DFT results

NdFeO3 (Pnma)
functional: r²SCAN+U
remark: in its own antiferromagnetic order; 4f moments left out
net moment: 0.00 μB/atom